First-principles data

Crystal	Symmetry	Case	Theory	Remark	Surface energy per unit area [J/m²]	experimental value
La6Co2N	C2/m	(010) surface, 3.8 Å film	SevenNet-0 (machine-learned potential)	-	0.42	-
Cr2ScTe4 (001) surface	C2/m	slab thickness = 12.2 Å	hybrid DFT (HSE06)	doubtful: it includes the strain energy of another functional's geometry	0.70	-
BiPO4 (100) surface	Cmcm	slab thickness = 10.5 Å	PBEsol+D3(BJ)	doubtful: it includes the strain energy of another functional's geometry	0.72	-
TaSr2RbO5 (010) surface	Immm	slab thickness = 12.5 Å	MS-PBEl	doubtful: it includes the strain energy of another functional's geometry	0.93	-
PtFe3 (0001) surface	P63/mmc	slab thickness = 14.9 Å	DFT (r2SCAN)	-	2.00	-
Al5Ni2TaTi2 (100) surface	P4/mbm	slab thickness = 17.2 Å	DFT-PBEsol	-	1.78	-
GaCoMo (100) surface	I4mm	slab thickness = 11.0 Å	vdW-DF2	doubtful: it includes the strain energy of another functional's geometry	1.88	-
FeF2 (110) surface	C2/m	slab thickness = 3.7 Å	DFT (r2SCAN)	not the ground state; doubtful: it includes the strain energy of another functional's geometry	0.45	-
SnInCu (101) surface	P42/mmc	slab thickness = 10.9 Å	MACE-MPA-0 (machine-learned potential)	-	0.46	-
SnZrScC (11-20) surface	P63mc	slab thickness = 6.7 Å	GAM	doubtful: it includes the strain energy of another functional's geometry	1.81	-
Ni5Co (110) surface	P4/mmm	slab thickness = 5.2 Å	PET-OMat-S (machine-learned potential)	-	2.49	-
FeGeOS (010) surface	P212121	slab thickness = 3.6 Å	DFT (LDA)	doubtful: it includes the strain energy of another functional's geometry	0.65	-
Sc4HfAl2	R-3m	(10-11) surface, 12.3 Å film	DFT (r2SCAN)	-	1.50	-
Ag	Fm-3m	(311) surface, 8.6 Å film	EAM (force field)	-	0.76	Ag (Fm-3m): mean surface energy 1.14 J/m² (crystal-vapor)
Sn5CdSe6 (010) surface	C2/m	slab thickness = 12.5 Å	PET-OMat-S (machine-learned potential)	-	0.18	-
Mo3Ti (010) surface	Cmmm	slab thickness = 11.2 Å	HSEsol	doubtful: it includes the strain energy of another functional's geometry	3.07	-
AlIn6Mg5 (001) surface	Immm	slab thickness = 20.4 Å	hybrid DFT (HSE06)	doubtful: it includes the strain energy of another functional's geometry	0.61	-
Zn6Ag3Au2 (100) surface	C2/m	slab thickness = 18.7 Å	DFT (r2SCAN)	-	0.75	-
HoKS2 (11-20) surface	R-3m	slab thickness = 8.0 Å	PET-OMat-S (machine-learned potential)	not the ground state	0.61	-
HfTiN2	P-3m1	(10-10) surface, 8.9 Å film	DFT (LDA)	doubtful: it includes the strain energy of another functional's geometry	3.18	-
Ni5Fe4 (100) surface	I4/mmm	slab thickness = 11.3 Å	DFT (r2SCAN)	-	2.57	-
AlAu (0001) surface	P63/mcm	slab thickness = 4.8 Å	hybrid DFT (HSE06)	doubtful: it includes the strain energy of another functional's geometry	1.01	-
Ti4Fe5Ga	P4/mmm	(110) surface, 6.2 Å film	PET-OMat-S (machine-learned potential)	-	2.36	-
CoIrSrB2 (100) surface	I-4m2	slab thickness = 5.6 Å	BEEF-vdW	doubtful: it includes the strain energy of another functional's geometry	1.90	-
K2RbH2F (100) surface	I4/mmm	slab thickness = 7.9 Å	DFT (LDA)	doubtful: it includes the strain energy of another functional's geometry	0.37	-
NiCuAl	I4mm	(110) surface, 10.3 Å film	MACE-MPA-0 (machine-learned potential)	-	1.41	-
Mg5Zn4Al4	I4/m	(101) surface, 7.6 Å film	SOGGA	doubtful: it includes the strain energy of another functional's geometry	1.02	-
Al12Ni (001) surface	Im-3	slab thickness = 11.2 Å	DFT-PBEsol	-	1.07	-
Sc3AsS2 (10-10) surface	P-3m1	slab thickness = 6.4 Å	r2SCAN+SOC	-	1.32	-
Ni8PtV2 (001) surface	C2/m	slab thickness = 10.8 Å	DFT-PBEsol	-	2.85	-
Sr4SbTe2Cl	I4/mmm	(100) surface, 16.3 Å film	DFT (r2SCAN)	-	0.35	-
In3Ir (001) surface	Cmcm	slab thickness = 8.7 Å	DFT (r2SCAN)	-	0.87	-